Computed values

crystal	symmetry	method	result
TlY2Te	Cmcm	r2SCANh	theoretical density 7.38 g/cm3; decomposition energy (negative if stable) 5 meV/atom
AuCs4Cl3	Cmmm	r2SCAN+rVV10	theoretical density 4.08 g/cm3; decomposition energy (negative if stable) 60 meV/atom; cohesive energy of the solid 3.13 eV atom⁻¹